{"compound": "m-HfO2", "system": "Sc dopant on a Hf site paired with a W dopant on a Hf site, most favourable atomic arrangement for each defect charge", "method": "DD-r2SCAN", "remark": "the supercell may bias an open shell's anisotropy; not checked against measurements", "lowest principal elastic dipole moment at charge 0 (positive sign: defect expands the lattice) [eV]": -8.6, "P_2 (q = 0), elastic dipole tensor eigenvalue with P_1 ≤ P_2 ≤ P_3 (positive for expansion) [eV]": -6.1, "largest eigenvalue of the defect force-dipole tensor at charge 0 (positive when the defect expands the lattice) [eV]": -4.3}
{"compound": "α-Al2O3", "space_group": "R-3c", "system": "La on Al's site next to Y on Al's site, in its lowest form at each charge", "method": "r2SCAN", "remark": "the supercell may bias an open shell's anisotropy; not checked against measurements", "lowest principal value of the force dipole tensor at defect charge q = +1, Fermi level at the top of the valence band (positive when it dilates the crystal) [eV]": 35.0, "second-largest principal value of the elastic dipole tensor P_ij at q = +1 with the Fermi level at the valence band edge (positive sign for expansion) [eV]": 52.8, "elastic dipole tensor, max. principal value (q = +1, E_F at VBM, > 0 for expansion) [eV]": 56.6}
{"compound": "4H-SiC", "space_group": "P6_3mc, No. 186", "system": "Cl dopant on a C site paired with a P dopant on a C site, most favourable atomic arrangement for each defect charge", "method": "HSE06", "remark": "not checked against measurements", "lowest principal value of the force dipole tensor at defect charge q = -1, Fermi level at the top of the valence band (positive when it dilates the crystal) [eV]": 35.7, "second-largest principal value of the elastic dipole tensor P_ij at q = -1 with the Fermi level at the valence band edge (positive sign for expansion) [eV]": 37.2, "elastic dipole tensor, max. principal value (q = -1, E_F at VBM, > 0 for expansion) [eV]": 44.4}
{"compound": "diamond cubic Si", "space_group": "Fd-3m", "system": "Ag on Si's site next to interstitial H, in its lowest form at each charge", "method": "r2SCAN", "remark": "the spin is unsure", "lowest principal elastic dipole moment at charge 0 (positive sign: defect expands the lattice) [eV]": 6.3, "P_2 (q = 0), elastic dipole tensor eigenvalue with P_1 ≤ P_2 ≤ P_3 (positive for expansion) [eV]": 6.3, "largest eigenvalue of the defect force-dipole tensor at charge 0 (positive when the defect expands the lattice) [eV]": 12.3}
{"compound": "wurtzite GaN", "system": "Li dopant on a Ga site paired with a Si dopant on a Ga site, most favourable atomic arrangement for each defect charge", "method": "HSE06", "remark": "not checked against measurements", "lowest principal elastic dipole moment at charge 0 (positive sign: defect expands the lattice) [eV]": -6.0, "P_2 (q = 0), elastic dipole tensor eigenvalue with P_1 ≤ P_2 ≤ P_3 (positive for expansion) [eV]": -3.0, "largest eigenvalue of the defect force-dipole tensor at charge 0 (positive when the defect expands the lattice) [eV]": -2.4}